DFT results

TM predicts that Zn$_3$Ta$_2$Zr in P4/mmm has an electronic DOS in a window of about ±0.2 eV centered on the Fermi energy of 0.475 states/eV per atom.

DFT (r2SCAN) predicts that RuNiAl$_3$ in P3m1 has an electronic DOS in a window of about ±0.2 eV centered on the Fermi energy of 0.603 states/eV per atom, a Hill shear modulus of 69.57 GPa, a polycrystalline Young's modulus (Hill) of 180.5 GPa, a C11 of 226.2 GPa, a C12 of 101.1 GPa and a C13 of 97.87 GPa.